DFT results

At the transition-state theory on HSE06-D3(BJ)//r²SCAN+rVV10 level, the reaction O-WF5* + AlMe3 → O-WMeF4* + AlMe2F (ligand swap with a co-reactant; following O-H* + WF6 → O-WF5* + HF; the grafted W is bonded to one O of the surface) on hydroxylated α-cristobalite SiO2(101) with 4.9 single silanols per nm² (1.63 nm² surface cell) (remark: not checked against measurements; a higher saddle may lie on the way; a lower path may exist) shows a log10(k/s⁻¹) from the adsorbed state at 400 °C of 4.2.